compound & theory & remark & Eex for descent of the step (from the upper edge) [eV] \\
\hline
isolated Mo adatom at an Ge-alloyed close-packed step edge on Mo(110) (Ge in alternate edge sites) & r2SCAN+rVV10 & this method missed its lab check on barriers; the adatom is metastable, as it's lower once it enters or rearranges the surface; a lower route may have been missed; the slab's magnetism may be an artefact; the added element's arrangement is assumed & 0.511 \\